DFT results

- RbY<sub>2</sub>H<sub>6</sub> (space group No. 139): DFT-r2SCAN theoretical band gap 0.00 eV
- CdGeP2S6 (space group P3): r2SCAN+D4 theoretical band gap 1.96 eV